Simulation summary

When monoclinic As2BiLuSbY3 in No. 6 is calculated with BEEF-vdW (remark: doubtful: it includes the strain energy of another functional's geometry), the Lu4As2SbBi–Y4As2SbBi mixing energy (P2/m endmembers as reference) is 0.402 meV/atom.